Calculated properties

Q: What does DFT-r2SCAN give for Be2PbSiP4 [I-4, #82]?
A: The lattice contribution to the thermal conductivity at room temperature, maximized over direction (Boltzmann equation, r2SCAN functional) is 30.25 W/mK.

Task: estimate the DFT-HSE06 result for Ho2C2Te [C2/c, #15] (remark: 4f moments left out).
Answer: magnetization M 0.0 μB per atom